First-principles data

Mo3TaS8 (P-6m2)
functional: DFT-r2SCAN
mean density of states in a window of roughly ±0.4 eV centred on E_F: 0.180 states/eV per atom